Formula; Symmetry; Functional; In-5s N(E_F) per eV per In atom; In-5p N(E_F) per eV per In atom
Mg8In3; P-1; r²SCAN; 0.052; 0.47